Calculations on monoclinic Hf$_{0.5}$Zr$_{0.5}$O$_{2}$ (P21/c) (lattice-matched to the polar phase's (001) plane under +3% biaxial strain, own minimum-energy orientation, cation disorder from a single Hf$_{16}$Zr$_{16}$O$_{64}$ SQS) with r2SCAN+rVV10 yield a mean Bader charge on Hf atoms of 2.72 e, a mean Bader charge on Zr atoms of 2.69 e and a mean Bader charge on O atoms of -1.35 e.

With r2SCAN-D4/SMD//B3LYP-D4, we obtain for the aqueous oxidation of the Si-Si bond of SiH(OSiH3)2-SiH3 (a cluster model of silicon's native oxide) by HO2⁻ (stepwise oxidative pathway, 1 M etchant, 3 added explicit waters) (remark: this method missed its lab check; no saddle was found, so a constrained structure stands in for it; in ωB97M-V/SMD it lies below a neighboring minimum, so is no barrier from that side) a relative Gibbs energy of TS1 (Si-O formation, 25 °C, separated reactants taken as zero) of 16.4 kJ/mol.